DFT results

YZnGa (space group P63/mmc), r2SCAN structure / HSE / resistivity–mean free path product for transport along a, constant-λ approximation: 18.7 ×10⁻¹⁶ Ω m² / ρ₀λ product along c (constant mean free path approximation): 29.6 ×10⁻¹⁶ Ω m² / product of bulk resistivity and electron mean free path ρ0λ (constant λ, conductivity averaged over directions): 21.3 ×10⁻¹⁶ Ω m²
B1 lutetium monosulfide, DFT-r2SCAN optimised crystal structure / r²SCAN / ρλ at constant λ: 9.34 ×10⁻¹⁶ Ω m²
C14 LaOs2, DFT-r2SCAN optimised crystal structure / r2SCAN+SOC / resistivity–mean free path product for transport along a, constant-λ approximation: 14.7 ×10⁻¹⁶ Ω m² / ρ₀λ product along c (constant mean free path approximation): 14.2 ×10⁻¹⁶ Ω m² / product of bulk resistivity and electron mean free path ρ0λ (constant λ, conductivity averaged over directions): 14.5 ×10⁻¹⁶ Ω m²
CaPdIn (space group Pnma), r2SCAN structure, axes b < a < c / r2SCAN+SOC / resistivity–mean free path product for transport along a, constant-λ approximation: 19.7 ×10⁻¹⁶ Ω m² / product of bulk resistivity and electron mean free path for current along b, with constant mean free path: 11.5 ×10⁻¹⁶ Ω m² / ρ₀λ product along c (constant mean free path approximation): 25.0 ×10⁻¹⁶ Ω m² / product of bulk resistivity and electron mean free path ρ0λ (constant λ, conductivity averaged over directions): 16.9 ×10⁻¹⁶ Ω m²